DFT results

With r2SCAN meta-GGA, we obtain for MgBeH4 [Pnma, no. 62] a mean ΔE for complete H2 loss of 0.54 eV per molecule and a theoretical gravimetric H2 release capacity of 10.80 %.
Calculations on α-magnesium dihydride [P4_2/mnm, no. 136] with r2SCANh yield a mean ΔE for complete H2 loss of 0.82 eV per molecule and a theoretical gravimetric H2 release capacity of 7.66 %.
With r2SCAN meta-GGA, we obtain for LAH [P2_12_12, no. 18] a mean ΔE for complete H2 loss of 0.49 eV per molecule and a theoretical gravimetric H2 release capacity of 10.62 %.
Calculations on MgNiH3 [Pm-3m] with r2SCAN meta-GGA yield a mean ΔE for complete H2 loss of 0.54 eV per molecule and a theoretical gravimetric H2 release capacity of 3.52 %.
With r2SCAN meta-GGA, we obtain for MgBe2H6 [P2_1, no. 4] a mean ΔE for complete H2 loss of 0.45 eV per molecule and a theoretical gravimetric H2 release capacity of 12.50 %.